{"formula": "diamond-cubic germanium", "sg": "Fd-3m", "case": "Cu on a lattice site (Cu_Ge), at the measured lattice, charge -2, spin 1/2, about Cs symmetry, nucleus: Ge with 4 Ge at 2.44 to 2.46 Å, 6.0 Å from the atom with the most spin", "xc": "hybrid DFT (HSE06)", "remark": "probably depends on the cell's size; sensitive to the k-mesh; the isotropic part lacks core polarization", "⁷³Ge Fermi contact hyperfine interaction [MHz]": -5.16, "b(⁷³Ge) (hyperfine tensor with A∥ = a + 2b) [MHz]": -1.07}